{"formula": "diamond cubic Si", "sg": "Fd-3m", "case": "B on Si's site next to interstitial C, charge 0, spin 1/2, about C2v symmetry, nucleus: Si with 4 Si at 2.35 to 2.36 Å, 5.41 Å from the atom with the most spin, mean of 4 alike", "xc": "DD-PBE0 on HSE06 geometries", "integrated spin magnetization in the atom's Voronoi volume [electrons]": 0.010}
{"formula": "β-silicon nitride", "sg": "P6_3/m", "case": "As_Si, charge -2, spin 1/2, about C1 symmetry, nucleus: As with 2 N at 1.88 to 1.91 Å, part of the defect and with the most spin", "xc": "HSE06 hybrid DFT", "remark": "this charge is never the stable one", "integrated spin magnetization in the atom's Voronoi volume [electrons]": 0.567, "integrated s spin density inside the atomic PAW sphere [electrons]": 0.012, "site-projected net spin of p character (PAW sphere) [electrons]": 0.332, "d-projected spin magnetization within the atom's PAW sphere [electrons]": 0.007}
{"formula": "monoclinic hafnia", "sg": "P2_1/c", "case": "H_i-O_i complex, charge 0, spin 1/2, about C1 symmetry, nucleus: Hf with 8 O at 2.04 to 2.30 Å, 2.18 Å from the atom with the most spin", "xc": "r2SCAN on HSE06 geometries", "remark": "this charge is never the stable one", "integrated spin magnetization in the atom's Voronoi volume [electrons]": -0.007}
{"formula": "4H-silicon carbide", "case": "O_i, 4H polytype, charge +1, spin 1/2, about Cs symmetry, nucleus: Si with 4 C at 1.86 to 1.89 Å, 4.41 Å from the atom with the most spin, mean of 2 alike", "xc": "DD-PBE0 on HSE06 geometries", "integrated spin magnetization in the atom's Voronoi volume [electrons]": 0.008}
{"formula": "zinc-blende GaP", "sg": "F-43m", "case": "interstitial H, charge 0, spin 1/2, about C3v symmetry, nucleus: P with 4 Ga at 2.36 Å, 5.96 Å from the atom with the most spin, mean of 3 alike", "xc": "r2SCAN on HSE06 geometries", "remark": "this charge is never the stable one", "integrated spin magnetization in the atom's Voronoi volume [electrons]": 0.013}
{"formula": "alpha-quartz silicon dioxide", "case": "Cu_i, charge +2, spin 1/2, about C1 symmetry, nucleus: O with 2 Si at 1.65 to 1.67 Å and 1 Cu at 2.26 Å, 2.26 Å from the atom with the most spin", "xc": "r2SCAN on HSE06 geometries", "integrated spin magnetization in the atom's Voronoi volume [electrons]": 0.043}